## α-Al2O3 (space group R-3c), F on O's site next to Hf on Al's site, charge +1, spin 1/2, about C1 symmetry, nucleus: F with 2 Al at 1.77 to 1.96 Å and 1 Hf at 2.10 Å, part of the defect, 2.1 Å from the atom with the most spin
HSE06 results
net spin on the atom (in its Voronoi cell): 0.100 electrons
net s spin on the atom (in its PAW sphere): 0.003 electrons
net p spin on the atom (in its PAW sphere): 0.027 electrons

## reaction Ti(CH3)2Cp2* → Ti(CH3)2(Cp)* + (Cp)* on Si-terminated C54-TiSi2(111) precovered with 7.7 CH3 per nm², in-plane cell area 1.82 nm²
rev-vdW-DF2 results
remark: this method missed its lab check on clean surfaces' barriers; the surface itself rearranges; only an estimate, as no saddle converged
activation barrier from the adsorbed reactant: 2.83 eV
energy of the transition state relative to the gas-phase reactant: 2.25 eV

## zinc-blende ZnS, $\mathrm{Ag_{Zn}}$ center, net spin moment: 2 μB for charge +1, 1 μB for charge 0
HISS results
mass-weighted displacement ΔQ between the charge states (+1/0): 2.18 amu^½ Å
largest displacement of an atom between the charge states (+1/0): 0.09 Å

## amorphous indium gallium oxide with an atomic In:Ga ratio of 1:5, Ga atom (bonded to 4 O; 3.92 Å from the defect) at an O vacancy holding one H (charge -1; as H on metal; the missing O was bonded to 3 Ga; nearest metals Ga at 1.7 Å, Ga at 1.8 Å, Ga at 2.2 Å, In at 3.2 Å and Ga at 3.4 Å)
r2SCAN results
remark: such values missed their lab check; a learned potential made the glass; metals trap two of the electrons, and in HSE06 such forms are almost never as stable as charge +1; the sign means little, as η is near 1
quadrupole coupling C_Q of ⁷¹Ga: -21.1 MHz
field-gradient asymmetry η: 0.94

## anatase TiO$_{2}$ co-doped with 1 Nd and 1 Ta on Ti sites per 16 formula units, lowest-energy config. found, stress σ = 0, s.g. P1
DD-PBE0 on r2SCAN+rVV10 geometries results
remark: not checked against measurements; 4f levels left out
calculated band gap: 3.58 eV

## first transition state in the aqueous cleavage of the Si-Si bond of SiH2-Si on an edge of a ten-atom cage cut from silicon and capped with H, as on a (100) face (a cluster model of silicon) by HF2⁻ with NH4⁺, 3 further explicit waters, etchant at 1 mol/L, its parts already together, associative path; at this point: Si-F forms and 2 H transfers
B3LYP-D4/C-PCM results
Si-Si distance (bond to the leaving group): 2.429 Å
magnitude of the imaginary frequency: 159 cm-1
Si-F distance (forming bond): 2.120 Å
angle between the forming bond and the bond to the leaving group: 173 degrees

## an O vacancy with added F near the interface of amorphous ZrO2 on amorphous Al2O3, 5.2 Å into the amorphous Al2O3 from interface 1
HISS results
remark: one site in one model; a nearby site is lower; a lower state of another sort isn't counted; involves a charge at which the stack's own anions bond to each other; the same calculation in HSE06 missed its lab check
transition level above valence band of amorphous ZrO2 (+3/+1): 1.32 eV

## CCH$_{2}$CH$_{2}$CCCHCHC* on N-precovered Ir(111), 3.9 N nm⁻², in-plane cell area 1.03 nm²
r2SCAN+rVV10//rev-vdW-DF2 results
remark: the same calculation in rev-vdW-DF2 missed its lab check on clean surfaces
formation energy (against CH4(g) and H2(g)): 8.85 eV
change in adsorption energy from the clean surface (positive if weaker): 1.34 eV